DFT results

Crystal; Symmetry; Theory; Result
Ga5HfO14Y3; P321; r²SCAN; "EFG tensor eigenvalue Vzz for Y 6.83 ×10²¹ V/m²; Y quadrupolar asymmetry parameter ηQ 0.92; EFG tensor eigenvalue Vzz for Hf -17.2 ×10²¹ V/m²; Hf quadrupolar asymmetry parameter ηQ 0.00; Hf NQCC (absolute value) 1401 MHz; highest pure quadrupole resonance frequency of hafnium 300 MHz"
ordered Hf0.5Zr0.5Ru; P4/mmm; r²SCAN; "EFG tensor eigenvalue Vzz for Hf -0.53 ×10²¹ V/m²; Hf quadrupolar asymmetry parameter ηQ 0.00; Hf NQCC (absolute value) 43.5 MHz; highest pure quadrupole resonance frequency of hafnium 9.33 MHz; EFG tensor eigenvalue Vzz for Zr 0.33 ×10²¹ V/m²; Zr quadrupolar asymmetry parameter ηQ 0.00"
NPtTi2; R-3m; r²SCAN; "EFG tensor eigenvalue Vzz for Ti 0.01 ×10²¹ V/m²; EFG tensor eigenvalue Vzz for N 0.05 ×10²¹ V/m²; N quadrupolar asymmetry parameter ηQ 0.00; N NQCC (absolute value) 0.024 MHz; highest pure quadrupole resonance frequency of nitrogen 0.018 MHz"
La6Co13Tl; I4/mcm; r²SCAN; "EFG tensor eigenvalue Vzz for Tl -5.73 ×10²¹ V/m²; Tl quadrupolar asymmetry parameter ηQ 0.00"
silicon diselenide (SiSe2); I-42d; r2SCAN+rVV10; "EFG tensor eigenvalue Vzz for Si 0.74 ×10²¹ V/m²; Si quadrupolar asymmetry parameter ηQ 0.00; EFG tensor eigenvalue Vzz for Se -33.4 ×10²¹ V/m²; Se quadrupolar asymmetry parameter ηQ 0.63"
AsCoCr; Pnma; r²SCAN; "EFG tensor eigenvalue Vzz for Cr -1.65 ×10²¹ V/m²; Cr quadrupolar asymmetry parameter ηQ 0.47; Cr NQCC (absolute value) 5.97 MHz; highest pure quadrupole resonance frequency of chromium 3.10 MHz; EFG tensor eigenvalue Vzz for Co 1.15 ×10²¹ V/m²; Co quadrupolar asymmetry parameter ηQ 0.29"
B2C2Y; I4/mcm; r²SCAN; "EFG tensor eigenvalue Vzz for C 2.15 ×10²¹ V/m²; C quadrupolar asymmetry parameter ηQ 0.15"
GaPt9Sc2; P4/mmm; r²SCAN; "EFG tensor eigenvalue Vzz for Sc -0.01 ×10²¹ V/m²; EFG tensor eigenvalue Vzz for Ga -0.08 ×10²¹ V/m²; Ga quadrupolar asymmetry parameter ηQ 0.00; Ga NQCC (absolute value) 0.319 MHz; highest pure quadrupole resonance frequency of gallium 0.160 MHz"
BiHg2LiS4; I-42m; r2SCAN+rVV10; "EFG tensor eigenvalue Vzz for Li -0.025 ×10²¹ V/m²; Li quadrupolar asymmetry parameter ηQ 0.00; Li NQCC (absolute value) 0.025 MHz; highest pure quadrupole resonance frequency of lithium 0.012 MHz; EFG tensor eigenvalue Vzz for Bi 1.90 ×10²¹ V/m²; Bi quadrupolar asymmetry parameter ηQ 0.00"
HgI2Li2S; Cmc2_1; r2SCAN+rVV10; "EFG tensor eigenvalue Vzz for Li -0.044 ×10²¹ V/m²; Li quadrupolar asymmetry parameter ηQ 0.60; Li NQCC (absolute value) 0.042 MHz; highest pure quadrupole resonance frequency of lithium 0.022 MHz; EFG tensor eigenvalue Vzz for S -14.7 ×10²¹ V/m²; S quadrupolar asymmetry parameter ηQ 0.41"
AgCLa4; C2/c; r²SCAN; "EFG tensor eigenvalue Vzz for Ag 3.98 ×10²¹ V/m²; Ag quadrupolar asymmetry parameter ηQ 0.76; EFG tensor eigenvalue Vzz for C -1.20 ×10²¹ V/m²; C quadrupolar asymmetry parameter ηQ 0.32"
CdIn2Na; Cmcm; r²SCAN; "EFG tensor eigenvalue Vzz for Na 0.29 ×10²¹ V/m²; Na quadrupolar asymmetry parameter ηQ 0.30; Na NQCC (absolute value) 0.718 MHz; highest pure quadrupole resonance frequency of sodium 0.364 MHz; EFG tensor eigenvalue Vzz for Cd 3.47 ×10²¹ V/m²; Cd quadrupolar asymmetry parameter ηQ 0.68"
RhSc3Te2Zr3; P-62m; r²SCAN; "EFG tensor eigenvalue Vzz for Sc -3.48 ×10²¹ V/m²; Sc quadrupolar asymmetry parameter ηQ 0.61; Sc NQCC (absolute value) 18.5 MHz; highest pure quadrupole resonance frequency of scandium 3.81 MHz; EFG tensor eigenvalue Vzz for Zr -5.79 ×10²¹ V/m²; Zr quadrupolar asymmetry parameter ηQ 0.42"
CoIrV2; P4/mmm; r²SCAN; "EFG tensor eigenvalue Vzz for V -1.51 ×10²¹ V/m²; V quadrupolar asymmetry parameter ηQ 0.88; V NQCC (absolute value) 1.89 MHz; highest pure quadrupole resonance frequency of vanadium 0.372 MHz; EFG tensor eigenvalue Vzz for Co 2.39 ×10²¹ V/m²; Co quadrupolar asymmetry parameter ηQ 0.00"
Ta2Mo; Cmcm; r²SCAN; "EFG tensor eigenvalue Vzz for Mo 0.30 ×10²¹ V/m²; Mo quadrupolar asymmetry parameter ηQ 0.86; Mo NQCC (absolute value) 0.159 MHz; highest pure quadrupole resonance frequency of molybdenum 0.043 MHz"
Mg7Pd2Zn2; C2/m; r²SCAN; "EFG tensor eigenvalue Vzz for Pd -2.09 ×10²¹ V/m²; Pd quadrupolar asymmetry parameter ηQ 0.24; Pd NQCC (absolute value) 33.3 MHz; highest pure quadrupole resonance frequency of palladium 9.88 MHz; EFG tensor eigenvalue Vzz for Zn -3.56 ×10²¹ V/m²; Zn quadrupolar asymmetry parameter ηQ 0.96"
GaAl14Si; Amm2; r²SCAN; "EFG tensor eigenvalue Vzz for Ga 2.31 ×10²¹ V/m²; Ga quadrupolar asymmetry parameter ηQ 0.04; Ga NQCC (absolute value) 9.56 MHz; highest pure quadrupole resonance frequency of gallium 4.78 MHz; EFG tensor eigenvalue Vzz for Si 0.83 ×10²¹ V/m²; Si quadrupolar asymmetry parameter ηQ 0.12"
Cu2MnSc3; P4/mmm; r²SCAN; "EFG tensor eigenvalue Vzz for Mn -1.08 ×10²¹ V/m²; Mn quadrupolar asymmetry parameter ηQ 0.60; Mn NQCC (absolute value) 8.58 MHz; highest pure quadrupole resonance frequency of manganese 2.42 MHz; EFG tensor eigenvalue Vzz for Cu 0.28 ×10²¹ V/m²; Cu quadrupolar asymmetry parameter ηQ 0.33"
CoSn2Zr6; P-62m; r²SCAN; "EFG tensor eigenvalue Vzz for Co 9.05 ×10²¹ V/m²; Co quadrupolar asymmetry parameter ηQ 0.00; Co NQCC (absolute value) 91.9 MHz; highest pure quadrupole resonance frequency of cobalt 19.7 MHz; EFG tensor eigenvalue Vzz for Sn 16.2 ×10²¹ V/m²; Sn quadrupolar asymmetry parameter ηQ 0.00"
CrCm2N4; Pnma; r²SCAN; "EFG tensor eigenvalue Vzz for Cr -2.98 ×10²¹ V/m²; Cr quadrupolar asymmetry parameter ηQ 0.54; Cr NQCC (absolute value) 10.8 MHz; highest pure quadrupole resonance frequency of chromium 5.65 MHz"
Ag5SF2; Cm; r²SCAN; "EFG tensor eigenvalue Vzz for S -3.81 ×10²¹ V/m²; S quadrupolar asymmetry parameter ηQ 0.18; S NQCC (absolute value) 6.39 MHz; highest pure quadrupole resonance frequency of sulfur 3.21 MHz"
strontium hexafluorozirconate (SrZrF6); R-3m; r²SCAN; "EFG tensor eigenvalue Vzz for Sr 7.53 ×10²¹ V/m²; Sr quadrupolar asymmetry parameter ηQ 0.00; Sr NQCC (absolute value) 55.5 MHz; highest pure quadrupole resonance frequency of strontium 9.25 MHz; EFG tensor eigenvalue Vzz for Zr -7.02 ×10²¹ V/m²; Zr quadrupolar asymmetry parameter ηQ 0.00"
AlV2W2; C2/m; r²SCAN; "EFG tensor eigenvalue Vzz for Al 1.69 ×10²¹ V/m²; Al quadrupolar asymmetry parameter ηQ 0.38; Al NQCC (absolute value) 6.00 MHz; highest pure quadrupole resonance frequency of aluminum 1.75 MHz"
Br2Cs2I4Te; I4/mmm; r2SCAN+rVV10; "EFG tensor eigenvalue Vzz for Cs -0.67 ×10²¹ V/m²; Cs quadrupolar asymmetry parameter ηQ 0.00; Cs NQCC (absolute value) 0.056 MHz; highest pure quadrupole resonance frequency of cesium 0.012 MHz; EFG tensor eigenvalue Vzz for Te 12.3 ×10²¹ V/m²; Te quadrupolar asymmetry parameter ηQ 0.00"